Calculated properties

| formula | space group | functional | calculated bandgap energy [eV] |
|---|---|---|---|
| K4CdAs2 | R-3m | DFT (PBEsol) | 0.64 |